With harmonic transition-state theory on r2SCAN+rVV10//rev-vdW-DF2, we obtain for scission of surface-bound Al(CH3)2I into surface-bound Al(CH3)I and CH3 on Mo(321) (remark: the same calculation in rev-vdW-DF2 missed its lab check on barriers; the saddle is mainly another motion than the bond's breaking; a reactant or product has no intact minimum; further bonds break past the saddle) a log10 of the forward rate constant in s⁻¹ (200 °C) of 12.2, a log10 of the forward rate constant in s⁻¹ (300 °C) of 12.3, a log10 of the forward rate constant in s⁻¹ (400 °C) of 12.4 and a log10 of the reaction probability per collision from the gas (300 °C) of 0.0.
Calculations on Al on Si's site next to interstitial H in α-quartz SiO2 in P3221 (charge +1, spin 1/2, about C1 symmetry, nucleus: O with 2 Si at 1.60 to 1.63 Å, 2.54 Å from the atom with the most spin) with PBEsol on HSE06 geometries (remark: HSE06, which gave the structure, may spread the hole too far) yield an isotropic ¹⁷O hyperfine coupling a of -6.66 MHz, an axial ¹⁷O hyperfine coupling b (A∥ = a + 2b) of -15.0 MHz, a quadrupole coupling eQVzz/h of ¹⁷O of -4.33 MHz and a net spin on the atom (in its Voronoi cell) of 0.092 electrons.